First-principles data

| Compound | Space group | Functional | Result |
|---|---|---|---|
| Hf2TiVO8 | C222 | LDA | magnetization M 0.08 μ_B/atom |
| Zn5SeTe4 | R3m | PBEsol | softest optical mode frequency at q = 0 (negative if unstable) 29.22 cm-1 |